We ran DFT-r2SCAN on a (112̄0)-oriented surface of ordered Mg₀.₂Cd₀.₄Zn₀.₄Te (space group R3m) (d_slab = 6.7 Å) and found that its mean distance to the closest neighbouring atom is 2.678 Å, its slab thickness between the outermost nuclei is 5.065 Å and its separation of the closest pair of atoms is 2.581 Å. We ran DFT (LDA) on a (112̄0)-oriented surface of ordered In₀.₅Ga₀.₅As₀.₅Sb₀.₅ (space group P3m1) (d_slab = 8.5 Å) and found that its mean distance to the closest neighbouring atom is 2.530 Å, its slab thickness between the outermost nuclei is 7.529 Å and its separation of the closest pair of atoms is 2.418 Å. When a (001)-oriented surface of TiTa₂Si₆ (space group C222) (d_slab = 13.1 Å) is calculated with DFT-PBEsol, the mean distance to the closest neighbouring atom is 2.563 Å, the slab thickness between the outermost nuclei is 11.02 Å and the separation of the closest pair of atoms is 2.537 Å. We ran DFT-PBE on a (112̄0) surface slab of LaLuO₃ (film thickness ~8 Å, plane indexed on the ordered lattice, Y replacing the outermost La atoms) and found that its mean distance to the closest neighbouring atom is 2.156 Å, its thickness excluding van der Waals radii is 5.863 Å and its substituent–host nearest-neighbor distance in the film is 2.124 Å. When a (100)-oriented surface of PtNiAlAs (space group Pmn2₁) (d_slab = 3.7 Å) is calculated with DFT-PBE, the mean distance to the closest neighbouring atom is 2.430 Å, the slab thickness between the outermost nuclei is 2.744 Å and the separation of the closest pair of atoms is 2.424 Å. When the (010) surface of MgSnO2 (space group P21/m) (7.1 Å film) is calculated with DFT-PBEsol, the mean distance to the closest neighbouring atom is 2.023 Å, the slab thickness between the outermost nuclei is 5.303 Å and the separation of the closest pair of atoms is 1.966 Å. When a (111)-oriented surface of Cu3Au-type AuAg₃ (d_slab = 9.4 Å) is calculated with DFT-PBEsol, the mean distance to the closest neighbouring atom is 2.846 Å, the slab thickness between the outermost nuclei is 6.988 Å and the separation of the closest pair of atoms is 2.839 Å. When a (001)-oriented surface of ordered FeGe₀.₅Si₀.₅ (space group P2₁) (d_slab = 9.2 Å) is calculated with DFT-PBE, the mean distance to the closest neighbouring atom is 2.332 Å, the slab thickness between the outermost nuclei is 8.728 Å and the separation of the closest pair of atoms is 2.269 Å. When the (11-20) surface of TaNbC2 (space group P-6m2) (9.1 Å film) is calculated with DFT-PBEsol, the mean distance to the closest neighbouring atom is 2.151 Å, the slab thickness between the outermost nuclei is 7.460 Å and the separation of the closest pair of atoms is 2.023 Å. When the (100) surface of ZrTiSi2 (space group Pmn21) (5.5 Å film) is calculated with DFT-PBEsol, the mean distance to the closest neighbouring atom is 2.487 Å, the slab thickness between the outermost nuclei is 3.891 Å and the separation of the closest pair of atoms is 2.387 Å. When the (001) surface of rutile GeO2 (space group P42/mnm) (5.8 Å film) is calculated with DFT-PBEsol, the mean distance to the closest neighbouring atom is 1.811 Å, the slab thickness between the outermost nuclei is 5.817 Å and the separation of the closest pair of atoms is 1.811 Å. We ran DFT-PBEsol on a (010)-oriented surface of Fe₃CoPdNi (space group Cm) (d_slab = 7.2 Å) and found that its mean distance to the closest neighbouring atom is 2.424 Å, its slab thickness between the outermost nuclei is 5.581 Å and its separation of the closest pair of atoms is 2.375 Å. When a (0001)-oriented surface of hcp Ge (space group P6₃/mmc) (d_slab = 12.5 Å) is calculated with DFT-PBEsol, the mean distance to the closest neighbouring atom is 2.896 Å, the slab thickness between the outermost nuclei is 9.789 Å and the separation of the closest pair of atoms is 2.892 Å. We ran DFT-PBEsol on a (112̄0) surface slab of AsP (roughly 9 Å in thickness, outermost As sites occupied by Ge) and found that its mean distance to the closest neighbouring atom is 2.388 Å, its thickness excluding van der Waals radii is 7.088 Å and its substituent–host nearest-neighbor distance in the film is 2.421 Å. We ran DFT-PBEsol on a (110)-oriented surface of Ta₂Nb₃CN₄ (space group I4/mmm) (d_slab = 8.8 Å) and found that its mean distance to the closest neighbouring atom is 2.146 Å, its slab thickness between the outermost nuclei is 6.957 Å and its separation of the closest pair of atoms is 2.076 Å. When a (112̄0)-oriented surface of ordered Mg₀.₅Zn₀.₅O (space group P3m1) (d_slab = 6.6 Å) is calculated with DFT-PBE, the mean distance to the closest neighbouring atom is 1.928 Å, the slab thickness between the outermost nuclei is 5.037 Å and the separation of the closest pair of atoms is 1.888 Å. When the (110) surface of YCu (space group Pm-3m) (9.8 Å film) is calculated with DFT-PBE, the mean distance to the closest neighbouring atom is 2.856 Å, the slab thickness between the outermost nuclei is 7.473 Å and the separation of the closest pair of atoms is 2.837 Å. We ran DFT-PBE on a (112̄0)-oriented surface of GaAlNAs (space group R3m) (d_slab = 5.3 Å) and found that its mean distance to the closest neighbouring atom is 2.040 Å, its slab thickness between the outermost nuclei is 4.596 Å and its separation of the closest pair of atoms is 1.845 Å. When a sheet of NbSe2 (space group P63/mmc) (1 layer) is calculated with PBE+D3(BJ), the mean distance to the closest neighbouring atom is 2.602 Å, the thickness excluding van der Waals radii is 3.374 Å and the unit cell dimension a is 3.431 Å. When a (111)-oriented surface of Cu₂O (space group Pn3̄m) (d_slab = 9.7 Å) is calculated with DFT-r2SCAN, the mean distance to the closest neighbouring atom is 1.839 Å, the slab thickness between the outermost nuclei is 8.695 Å and the separation of the closest pair of atoms is 1.813 Å. We ran DFT-PBEsol on a (101̄0)-oriented surface of PdNi (space group P3̄m1) (d_slab = 6.9 Å) and found that its mean distance to the closest neighbouring atom is 2.454 Å, its slab thickness between the outermost nuclei is 5.393 Å and its separation of the closest pair of atoms is 2.361 Å. When the (010) surface of FeCo2Pt (space group C2/m) (5.2 Å film) is calculated with DFT (LDA), the mean distance to the closest neighbouring atom is 2.374 Å, the slab thickness between the outermost nuclei is 3.825 Å and the separation of the closest pair of atoms is 2.312 Å. When a (001)-oriented surface of BaNi₂As₂ (space group C2/m) (d_slab = 7.9 Å) is calculated with DFT-PBE, the mean distance to the closest neighbouring atom is 2.515 Å, the slab thickness between the outermost nuclei is 6.770 Å and the separation of the closest pair of atoms is 2.308 Å. We ran PBE+D3(BJ) on an isolated sheet of BiSbTe₃ (space group Cm) (layer count 1) and found that its mean distance to the closest neighbouring atom is 3.030 Å, its thickness excluding van der Waals radii is 7.544 Å, its unit cell dimension a is 8.589 Å and its b-axis lattice constant is 14.87 Å.